First-principles data

| compound | symmetry | case | functional | remark | result |
|---|---|---|---|---|---|
| KAlHfTiO₆ | F4̄3m | - | PBEsol | - | average DOS within approximately ±0.2 eV of the Fermi level 0.397 states/eV per atom |
| rock-salt InSe | Fm-3m | at 1.5 GPa | LDA | - | average DOS within approximately ±0.2 eV of the Fermi level 0.451 states/eV per atom; avg. Fermi velocity v_F 9.390 10⁵ m/s |
| NaLaPb2O6 | P4/mmm | - | optB88-vdW | - | average DOS within approximately ±0.2 eV of the Fermi level 0.215 states/eV per atom |
| Sc₃NiZn₂ | P3̄m1 | under 12 GPa pressure | vdW-DF2 | - | average DOS within approximately ±0.2 eV of the Fermi level 0.707 states/eV per atom |
| D022 NbNi₃ | - | - | WC | - | average DOS within approximately ±0.2 eV of the Fermi level 0.421 states/eV per atom; avg. Fermi velocity v_F 4.008 10⁵ m/s |
| TaW₃Cu₂ | Cmmm | - | r2SCAN+rVV10 | - | average DOS within approximately ±0.2 eV of the Fermi level 0.652 states/eV per atom |
| Ti2CrIr2NiAl2 | P-4m2 | - | PBEsol | - | average DOS within approximately ±0.2 eV of the Fermi level 0.544 states/eV per atom; spin polarisation of the electronic states near the Fermi level -32.54 %; largest local spin magnetic moment μ_spin 1.405 Bohr magnetons; MAE per atom (> 0 for easy axis) -0.051 meV per atom; magnetocrystalline anisotropy constant K (K > 0 for an easy axis) -0.612 MJ/m³; M_orb for the most magnetic atomic species 0.034 Bohr magnetons |
| B₃N | Cmmm | - | rev-vdW-DF2 | - | average DOS within approximately ±0.2 eV of the Fermi level 0.134 states/eV per atom |
| Pd₃Sn | Fm3̄m | in the Ni₃Sn lattice | OFR2 | - | average DOS within approximately ±0.2 eV of the Fermi level 0.320 states/eV per atom; avg. Fermi velocity v_F 10.23 10⁵ m/s |
| Ag₈Ge | I4/mmm | - | r2SCAN+rVV10 | - | average DOS within approximately ±0.2 eV of the Fermi level 0.231 states/eV per atom |
| SiPd₂ | I4/mmm | - | LDA | - | average DOS within approximately ±0.2 eV of the Fermi level 0.361 states/eV per atom |
| Ti₅WCo₄ | P4/mmm | - | PBEsol | - | average DOS within approximately ±0.2 eV of the Fermi level 1.034 states/eV per atom; G_VRH 55.48 GPa; Young's modulus E in the Hill approximation 152.0 GPa; elastic tensor component C11 253.0 GPa; elastic tensor component C12 199.7 GPa; elastic tensor component C13 135.2 GPa |
| AuZn₃ | Pmm2 | - | LDA | - | average DOS within approximately ±0.2 eV of the Fermi level 0.227 states/eV per atom; avg. Fermi velocity v_F 12.04 10⁵ m/s |
| Ba₂Zn₂As₂O | I4/mmm | - | LDA | - | average DOS within approximately ±0.2 eV of the Fermi level 0.232 states/eV per atom |
| Nb2In | I4/mmm | - | HISS | - | average DOS within approximately ±0.2 eV of the Fermi level 0.463 states/eV per atom; avg. Fermi velocity v_F 5.438 10⁵ m/s |
| Sr₂ZrNi₃Sb₄ | P4̄m2 | - | PBEsol | - | average DOS within approximately ±0.2 eV of the Fermi level 0.481 states/eV per atom; G_VRH 31.86 GPa; Young's modulus E in the Hill approximation 84.77 GPa; elastic tensor component C11 123.3 GPa; elastic tensor component C12 61.35 GPa; elastic tensor component C13 62.34 GPa |
| Al₂CoSn | P6₃/mmc | - | PBEsol | - | average DOS within approximately ±0.2 eV of the Fermi level 0.537 states/eV per atom |
| YFeO₃ | R3̄c | - | SCAN+rVV10 | - | average DOS within approximately ±0.2 eV of the Fermi level 0.193 states/eV per atom; spin polarisation of the electronic states near the Fermi level -14.93 %; largest local spin magnetic moment μ_spin 4.132 Bohr magnetons |
| TiPt₂SSe₅ | P3m1 | - | r2SCAN+rVV10 | - | average DOS within approximately ±0.2 eV of the Fermi level 0.127 states/eV per atom |
| Re2IrNi3Ga2 | P-4m2 | on the lattice of Mn2IrNi3Ga2 | HSE06 | - | average DOS within approximately ±0.2 eV of the Fermi level 0.564 states/eV per atom |
| VMoNi₈ | P4/m | - | PBEsol | - | average DOS within approximately ±0.2 eV of the Fermi level 1.181 states/eV per atom |
| LaV₂Si₂C | P4/mmm | sheared by +2.4% between the [100] and [001] axes | vdW-DF3-opt1 | - | average DOS within approximately ±0.2 eV of the Fermi level 0.613 states/eV per atom; energy difference ΔE with respect to the unstrained lattice 3.084 meV per atom; stress in shear 2.692 GPa |
| Sc₂PtAl₄Sn₂ | I4/mmm | - | TPSS | - | average DOS within approximately ±0.2 eV of the Fermi level 0.407 states/eV per atom |
| PtSn₄ | Ccce | sheared by +0.75% between the [010] and [001] axes | TM | - | average DOS within approximately ±0.2 eV of the Fermi level 0.315 states/eV per atom |
| TaNi₆Cd | P4/mmm | (001) plane strained biaxially by -1% | PBEsol | - | average DOS within approximately ±0.2 eV of the Fermi level 0.819 states/eV per atom; energy difference ΔE with respect to the unstrained lattice 2.120 meV per atom; mean in-plane stress (negative in compression) -2.697 GPa |
| SrCaPd2Al4Si2 | C2 | -2.4% biaxial strain in the (100) plane | HSE06 | - | average DOS within approximately ±0.2 eV of the Fermi level 0.218 states/eV per atom; mean in-plane stress (negative in compression) -4.000 GPa |
| BaIrBi2 | Cmcm | - | LDA | - | average DOS within approximately ±0.2 eV of the Fermi level 0.488 states/eV per atom |
| Ta₃Zr₃VBi₂ | P6̄2m | - | SOGGA | - | average DOS within approximately ±0.2 eV of the Fermi level 0.945 states/eV per atom |
| Co₃NP | Cmcm | - | r2SCAN | - | average DOS within approximately ±0.2 eV of the Fermi level 0.297 states/eV per atom; G_VRH 110.1 GPa; Young's modulus E in the Hill approximation 290.2 GPa; VRH Poisson's ratio 0.318; polycrystalline longitudinal sound velocity 7.281 km/s; isotropic aggregate V_S 3.761 km/s |
| HfFePd₆ | P4/mmm | (001) plane strained biaxially by -0.8% | LDA | - | average DOS within approximately ±0.2 eV of the Fermi level 0.547 states/eV per atom; spin polarisation of the electronic states near the Fermi level -24.94 %; largest local spin magnetic moment μ_spin 3.324 Bohr magnetons; MAE per atom (> 0 for easy axis) 0.015 meV per atom; magnetocrystalline anisotropy constant K (K > 0 for an easy axis) 0.168 MJ/m³; M_orb for the most magnetic atomic species 0.084 Bohr magnetons |
| Ti3In | Cmcm | - | BEEF-vdW | doubtful: the average over energy may be far from the value at the Fermi level itself, and can even change the other way | average DOS within approximately ±0.2 eV of the Fermi level 1.004 states/eV per atom |
| InTe₂ | P3̄m1 | (101̄0) plane strained biaxially by -1% | HSE06 | - | average DOS within approximately ±0.2 eV of the Fermi level 0.481 states/eV per atom; avg. Fermi velocity v_F 8.495 10⁵ m/s |